Simulation summary

When LiTiRhPb (F-43m) (+1% uniaxial strain along [001], other dimensions held) is calculated with PET-OMat-S (machine-learned potential), the energy relative to the unstrained cell is 0.745 meV/atom and the uniaxial stress, positive in tension is 1.457 GPa.
We ran PET-OMat-S+D3(BJ) (machine-learned potential) on orthorhombic perovskite YInO$_{3}$ (-1.6% biaxial strain in the (010) plane) and found that its energy relative to the unstrained cell is 4.872 meV/atom and its mean in-plane stress, positive in tension is -3.699 GPa.
We ran r2SCAN+D3(BJ) on w-BN (P63mc) (+1% biaxial strain in the (11-20) plane) and found that its energy relative to the unstrained cell is 3.623 meV/atom and its mean in-plane stress, positive in tension is 10.30 GPa.
We ran PET-OMat-S (machine-learned potential) on orthorhombic MgCd$_{4}$S$_{2}$Se$_{3}$ (#44) (+3% biaxial strain in the (001) plane) and found that its energy relative to the unstrained cell is 6.737 meV/atom and its mean in-plane stress, positive in tension is 1.285 GPa.
We ran r2SCAN+D3(BJ) on monoclinic V$_{2}$S$_{5}$ (#11) (+1% biaxial strain in the (001) plane, other dimensions held) and found that its energy relative to the unstrained cell is 1.634 meV/atom and its mean in-plane stress, positive in tension is 1.255 GPa.
When Zn6S5Te (Cm) (+1% uniaxial strain along [010]) is calculated with r2SCAN, the energy relative to the unstrained cell is 0.591 meV/atom and the uniaxial stress, positive in tension is 0.899 GPa.
When tetragonal ordered Cd$_{0.5}$Zn$_{0.5}$Se (#115) (-1% biaxial strain in the (001) plane) is calculated with SevenNet-l3i5 (machine-learned potential), the energy relative to the unstrained cell is 0.818 meV/atom and the mean in-plane stress, positive in tension is -0.493 GPa.
We ran PET-OMAD-S (machine-learned potential) on rhombohedral ordered Ge$_{0.6}$Si$_{0.4}$ (#166) (+4.5% biaxial strain in the (0001) plane, other dimensions held) and found that its energy relative to the unstrained cell is 44.93 meV/atom and its mean in-plane stress, positive in tension is 6.695 GPa.
When monoclinic AlBN$_{2}$ (#8) (+0.5% biaxial strain in the (010) plane) is calculated with LDA, the energy relative to the unstrained cell is 0.630 meV/atom and the mean in-plane stress, positive in tension is 2.364 GPa.
When tetragonal BeSe (#129) (+1% uniaxial strain along [100], other dimensions held) is calculated with rVV10, the energy relative to the unstrained cell is 0.668 meV/atom and the uniaxial stress, positive in tension is 1.179 GPa.
We ran PBEsol on tetragonal Cs$_{2}$PbCl$_{2}$At$_{2}$ (#139) (-1% uniaxial strain along [110]) and found that its energy relative to the unstrained cell is 0.296 meV/atom and its uniaxial stress, positive in tension is -0.218 GPa.
When cubic FeSi (#221) (+1% biaxial strain in the (111) plane) is calculated with PET-MAD-S 1.6 (machine-learned potential), the energy relative to the unstrained cell is 3.053 meV/atom and the mean in-plane stress, positive in tension is 4.780 GPa.
When rhombohedral KRhSe$_{2}$ (#160) (+1.5% biaxial strain in the (0001) plane) is calculated with PET-OMAD-S (machine-learned potential), the energy relative to the unstrained cell is 3.511 meV/atom and the mean in-plane stress, positive in tension is 1.704 GPa.
We ran B3LYP on CsKPdGe2 (P-6m2, No. 187) (under biaxial strain of -1% in the (10-10) plane) and found that its energy relative to the unstrained cell is 1.995 meV/atom and its mean in-plane stress, positive in tension is -0.713 GPa.
When beta-TiCu$_{3}$ (-3% uniaxial strain along [010]) is calculated with EAM (force field), the energy relative to the unstrained cell is 1.182 meV/atom and the uniaxial stress, positive in tension is -1.404 GPa.
When rhombohedral AuCuF$_{6}$ (#148) (+4.5% shear strain between [0001] and [11-20]) is calculated with PET-MAD-S 1.6 (machine-learned potential), the energy relative to the unstrained cell is 2.613 meV/atom and the shear stress is 1.367 GPa.
We ran SevenNet-0 (machine-learned potential) on hexagonal Ca$_{2}$AuCuP$_{2}$ (#187) (-1% biaxial strain in the (10-10) plane) and found that its energy relative to the unstrained cell is 1.090 meV/atom and its mean in-plane stress, positive in tension is -0.871 GPa.
When hexagonal Cu$_{3}$Sn (#194) (+2% biaxial strain in the (0001) plane) is calculated with OFR2 (remark: doubtful), the energy relative to the unstrained cell is 5.591 meV/atom.
We ran r2SCAN on rhombohedral In$_{2}$Al$_{5}$As$_{4}$Bi$_{3}$ (#160) (+1.6% uniaxial strain along [1-100], other dimensions held) and found that its energy relative to the unstrained cell is 2.139 meV/atom and its uniaxial stress, positive in tension is 1.495 GPa.
When hexagonal SrMgAl$_{4}$ (#191) (+2% uniaxial strain along [11-20], other dimensions held) is calculated with mBEEF (remark: doubtful: the k-mesh, or the interpolation on it, may be too coarse), the energy relative to the unstrained cell is 1.995 meV/atom and the uniaxial stress, positive in tension is 1.701 GPa.
When tetragonal SrTiSb (#139) (-0.5% biaxial strain in the (110) plane) is calculated with MACE-MPA-0 (machine-learned potential), the energy relative to the unstrained cell is 0.388 meV/atom and the mean in-plane stress, positive in tension is -0.459 GPa.
We ran TM on cubic HfAuGa (#216) (+3% biaxial strain in the (001) plane, other dimensions held) and found that its energy relative to the unstrained cell is 30.72 meV/atom and its mean in-plane stress, positive in tension is 7.894 GPa.
When rhombohedral GaAlB$_{2}$N$_{4}$ (#160) (+1% biaxial strain in the (0001) plane) is calculated with PET-MAD-S 1.6 (machine-learned potential), the energy relative to the unstrained cell is 2.975 meV/atom and the mean in-plane stress, positive in tension is 5.593 GPa.
We ran PET-MAD-S 1.6 (machine-learned potential) on monoclinic Al$_{2}$SSe$_{2}$ (#9) (-2% biaxial strain in the (010) plane) and found that its energy relative to the unstrained cell is 4.877 meV/atom and its mean in-plane stress, positive in tension is -1.642 GPa.
We ran r2SCAN on MgAg2SiSe4 (I-42m) (+3% uniaxial strain along [001]) and found that its energy relative to the unstrained cell is 2.347 meV/atom and its uniaxial stress, positive in tension is 1.035 GPa.
When ZnCd4S2Se3 (R3m) (+1% biaxial strain in the (0001) plane) is calculated with PBEsol, the energy relative to the unstrained cell is 1.425 meV/atom and the mean in-plane stress, positive in tension is 0.888 GPa.
We ran LDA on Rb4KH5 (R-3m) (-3% biaxial strain in the (0001) plane) and found that its energy relative to the unstrained cell is 4.229 meV/atom and its mean in-plane stress, positive in tension is -0.965 GPa.
We ran PET-OMat-S (machine-learned potential) on tetragonal MgHg$_{4}$Se$_{4}$Te (#119) (+3.6% biaxial strain in the (001) plane, other dimensions held) and found that its energy relative to the unstrained cell is 20.08 meV/atom and its mean in-plane stress, positive in tension is 2.659 GPa.
When rhombohedral ordered Sc$_{0.75}$Al$_{0.25}$N (#166) (+1% biaxial strain in the (0001) plane) is calculated with PET-OMat-S (machine-learned potential), the energy relative to the unstrained cell is 3.158 meV/atom and the mean in-plane stress, positive in tension is 4.636 GPa.
When hexagonal SrIn$_{5}$ (#191) (+3.38% shear strain between [11-20] and [0001]) is calculated with PET-MAD-S 1.6 (machine-learned potential), the energy relative to the unstrained cell is 1.810 meV/atom and the shear stress is 0.604 GPa.
We ran PBEsol on CsO (Cmce) (+1.5% uniaxial strain along [010]) and found that its energy relative to the unstrained cell is 0.539 meV/atom and its uniaxial stress, positive in tension is 0.455 GPa.
When monoclinic ordered Zr$_{0.5}$Ti$_{0.5}$S$_{3}$ (#6) (+1.8% shear strain between [010] and [001]) is calculated with r2SCAN+D3(BJ), the energy relative to the unstrained cell is 0.418 meV/atom and the shear stress is 0.376 GPa.